First-principles data

## Fe3NiB2 in Fmm2, (110) surface, 3.6 Å film
DFT-PBEsol results
density of states within about 0.2 eV of the Fermi level: 0.735 states/eV per atom
spin polarisation near the Fermi level: -32.97 %
largest spin moment on one atom: 2.493 μB

## LiLaTiO4 in P4/nmm, (100) surface, 5.6 Å film
HSE06+D3(BJ)-ATM results
electron affinity: 2.10 eV

## Bi2Ca in No. 63, (001) facet, 4.5-Å-thick slab
DFT (LDA) results
density of states within about 0.2 eV of the Fermi level: 0.895 states/eV per atom

## PtTe in No. 166, (10-11) facet, 10.1-Å-thick slab
PET-MAD-S 1.6 (machine-learned potential) results
surface energy: 0.80 J/m²

## Zr2GeSiO8 in No. 82
MACE-MPA-0 (machine-learned potential) results
volume: 10.6 Å³ per atom

## antifluorite Li2Se in Fm-3m, (111) surface, 17.4 Å film
PBEsol+SOC results
ionization potential: 4.39 eV

## Bi2Br3I3 in No. 8, isolated sheet, 1-layer-thick film
DFT (LDA) results
remark: doubtful
ionization potential: 6.83 eV

## Ta, (001) film, about 13 Å thick, with In for the outermost Ta
DFT-PBEsol results
density of states within about 0.2 eV of the Fermi level: 0.740 states/eV per atom